Simulation summary

CsErZnTe3 (space group Cmcm)
functional: r2SCAN+rVV10
C44: 8.6 GPa
C55: 18.7 GPa
C66: 15.7 GPa